Calculated properties

At the HSE06 at r²SCAN's lattice level, a C-for-As substitution neighboring a vacant As site (C_As–Va_As) in aluminum arsenide (charge 0, Cs symmetry) (remark: the defect has a further local mode, which wasn't calculated) shows a mean distance from C to 3 Al neighbours (for the defect's C, 64-site cell, one k-point) of 2.007 Å.
At the HSE06 at r²SCAN's lattice level, a C-for-O substitution neighboring interstitial Cu (C_O–Cu_i) in alpha-alumina (R-3c) (charge 0, C1 symmetry) shows a mean distance from C to 3 Al neighbours (for the defect's C) of 1.919 Å.